Calculated properties

At the r2SCAN+U level, CsCuFeF6 (C2/c) shows a ΔH$_f$ of -2.5 eV atom⁻¹.
According to PBEsol+DMFT at 600 K, paramagnetic, orthorhombic manganese tungsten oxide (Cmcm, orthorhombic) (double counting: following, kelvin: 600) has a DMFT band gap in the paramagnetic phase of 3.5 eV, a largest dynamically screened local magnetic moment along a single axis in the paramagnetic phase (DMFT) of 4.8 μB and a largest instantaneous local magnetic moment along one axis from DMFT of 4.84 μB.
In experiments on CuFe2O4 (spinel), the density is 5.42 g/cm³ (293 K). According to r2SCAN+rVV10, inverse spinel cupric ferrite (Imma, orthorhombic) has a density ρ of 5.35 g/cm^3 and an energy of cohesion of 4.94 eV atom⁻¹.
At the r2SCAN+U level, HgCoO2 (Fdd2) shows a magnetic moment per atom of 0.0 μB per atom.